Crystal & Space group & Functional & Remark & Average electron effective mass [m_e] \\
\hline
ZnSiSe3 & R-3 & r2SCAN+D3(BJ) & doubtful & 0.12 \\
Hf$_{2}$TiSiC$_{4}$ & P3m1, #156 & r2SCAN meta-GGA & - & 0.53 \\
CoIr$_{3}$Sb$_{4}$S$_{4}$ & R3, #146 & MS-PBEl & - & 0.50 \\
Ca2MgBiAs & Cmc21 & r2SCAN meta-GGA & - & 0.34 \\